First-principles data

crystal & symmetry & system & observed & theory & remark & enthalpy of formation [eV/atom] \\
\hline
HfTi2C3 & Immm & - & - & SevenNet-0 (machine-learned potential) & - & -0.90 \\
ordered Cd0.8Zn0.2S & Cm & - & - & PW91 & - & -0.69 \\
2H-SnS2 & P-3m1 & - & formation enthalpy = -153.6 kJ/mol (298 K) & PBE+D3(BJ) & - & -0.56 \\
ordered In0.6Al0.4P0.6As0.4 & Cm & - & - & PET-OMAD-S (machine-learned potential) & - & -0.31 \\
Cs6Cu2SO & P-3m1 & - & - & DFT (PBEsol) & - & -0.37 \\
AlV & P-6m2 & - & - & DFT (PBE) & doubtful: it includes the strain energy of another functional's geometry & -0.16 \\
HfSnSe4 & C2/m & - & - & PBE+D3(BJ) & - & -0.80 \\
Ir4Ni3PdGe3Si5 & Pm & - & - & DFT (PBE) & doubtful: it includes the strain energy of another functional's geometry & -0.49 \\
InAlO3 & R32 & - & - & r2SCAN meta-GGA & doubtful: it includes the strain energy of another functional's geometry & -2.45 \\
ordered In0.5Al0.5Sb0.5As0.5 & Pmn2_1 & - & - & MACE-MPA-0 (machine-learned potential) & - & -0.22 \\
Ag2CuSn & P21/m & - & - & PET-OMAD-S (machine-learned potential) & - & 0.00 \\
LaYZr2O7 & Imma & - & - & r2SCAN meta-GGA & - & -3.85 \\
ordered TiTa0.5Nb0.5Co6 & I4/mmm & - & - & DFT (PBE) & - & -0.23 \\
LiAsSe2 & Cc & - & - & DFT (PBE) & - & -0.56 \\
CaHgF2I2 & R-3m & - & - & WC & - & -2.19 \\
InGaSe3 & R3m & 2D sheet, 1 layer & - & r²SCAN+rVV10 & - & -0.62 \\
ordered Nb0.5Ta0.5O2 & Cm & - & - & DFT-LDA & doubtful: it includes the strain energy of another functional's geometry & -2.60 \\
Sb2SeTe2 & R3m & 2D sheet, 1 layer & - & PET-OMAD-S+D3(BJ) (machine-learned potential) & - & -0.01 \\
BaSrTiNbO6 & Pmmm & - & - & DFT-LDA & doubtful: it includes the strain energy of another functional's geometry & -3.36 \\
ordered W0.5Mo0.5S2 & Pm & 2D sheet, 1 layer & - & DFT-LDA & doubtful: it includes the strain energy of another functional's geometry & -1.01 \\
MgMnS2 & Cm & - & - & SevenNet-0 (machine-learned potential) & not the ground state & -0.88 \\
CdSnPBi & R3m & - & - & DFT (PBE) & - & -0.01 \\
TaWS2Se2 & Pm & 2D sheet, 1 layer & - & PET-OMat-S (machine-learned potential) & doubtful: it includes the strain energy of another functional's geometry & -0.82 \\
GeSi2N4 & P2_1/m & - & - & PET-MAD-S 1.6 (machine-learned potential) & - & -0.93 \\
YScAl2N4 & Pmm2 & - & - & DFT-LDA & - & -1.95 \\
TiTaGe2Si2 & C2 & - & - & WC & doubtful: it includes the strain energy of another functional's geometry & -0.46 \\
rhombohedral WS2 & - & 2D sheet, 1 layer & - & MACE-MPA-0 (machine-learned potential) & doubtful: it includes the strain energy of another functional's geometry & -0.83 \\
Ag8S3O & F-43m & - & - & r²SCAN+D3(BJ)-ATM & - & -0.05 \\
ordered Ga0.2Al0.8P0.8As0.2 & R3m & - & - & r2SCAN meta-GGA & - & -0.67 \\
NaCu4S4 & P-3m1 & - & - & SCAN & doubtful: it includes the strain energy of another functional's geometry & -0.49 \\
LaSi2NbO8 & I-4m2 & - & - & DFT-LDA & - & -3.14 \\
Ga6As2PSb3 & P31m & - & - & DFT-LDA & - & -0.18 \\